[PBEsol] Ga2GeRh5 (space group Pbam): density of electronic states g(E) within roughly 0.4 eV on either side of the Fermi level = 0.553 states/eV per atom
[r2SCAN+SOC] Ni2Au3CuSn6 (space group P-31m), Zn substituting for Au (next to 2 Ni and 6 Sn), 1 in 9: density of electronic states g(E) within roughly 0.4 eV on either side of the Fermi level = 0.379 states/eV per atom
[OFR2] GaGe2Sb (space group I-42d), neutral interstitial Li atom, 32-atom supercell: density of electronic states g(E) within roughly 0.4 eV on either side of the Fermi level = 0.207 states/eV per atom
[optPBE-vdW] RuSn2 (space group I4/mcm), Fe substituting for Ru, 1 in 8: density of electronic states g(E) within roughly 0.4 eV on either side of the Fermi level = 0.646 states/eV per atom, electron spin polarization in an energy window around EF = -10.26 %, net spin magnetic moment per cell = 2.417 Bohr magnetons, max. atomic spin moment ms = 2.182 Bohr magnetons
[MS-B86bl] Fe8ScTi3 (space group R3m), substitutional Al on the Fe site (site 1 of 4), 1 of 24 replaced (remark: doubtful): density of electronic states g(E) within roughly 0.4 eV on either side of the Fermi level = 0.731 states/eV per atom, electron spin polarization in an energy window around EF = -13.34 %, net spin magnetic moment per cell = 35.2 Bohr magnetons, max. atomic spin moment ms = 2.231 Bohr magnetons
[HSE12] Fe3C-type Pt3Si, substitutional Au on the Pt site (10-fold site), 4.17% Au-doped: density of electronic states g(E) within roughly 0.4 eV on either side of the Fermi level = 0.206 states/eV per atom
[r2SCAN] Al5PdY (space group P4/mmm): density of electronic states g(E) within roughly 0.4 eV on either side of the Fermi level = 0.282 states/eV per atom
[PBEsol] LaY14Zr (space group P4/mmm), neutral La antisite on the Y site (site 4 of 5), 32-atom supercell: density of electronic states g(E) within roughly 0.4 eV on either side of the Fermi level = 1.482 states/eV per atom
[BEEF-vdW] AuBaIn3 (space group I4mm): density of electronic states g(E) within roughly 0.4 eV on either side of the Fermi level = 0.431 states/eV per atom
[optB88-vdW] Fe2Nb2Y (space group I4/mmm), neutral interstitial N atom, 25-atom supercell: density of electronic states g(E) within roughly 0.4 eV on either side of the Fermi level = 0.793 states/eV per atom
[SOGGA] Ge6Os7Sc4 (space group Im-3m), substitutional Ta on the Sc site, 1 of 8 replaced: density of electronic states g(E) within roughly 0.4 eV on either side of the Fermi level = 0.637 states/eV per atom
[LDA] NaCl-type SSc, substitutional O on the S site, 1 of 16 replaced: density of electronic states g(E) within roughly 0.4 eV on either side of the Fermi level = 0.559 states/eV per atom